Simulation summary

Formula, Symmetry, Functional, Onset of direct absorption at 1 per μm [eV], Computed onset above band gap [eV], Onset of direct absorption at 10 per μm [eV], Direct absorption at 589 nm [per μm], Efficiency of an ideal solar cell 0.5 μm thick by direct absorption [%]
Br₆CaCeK, "P-31c, trigonal", r2SCAN+U shifted to the HSE06 gap, 6.24, 1.41, 7.19, 0.00, 0.0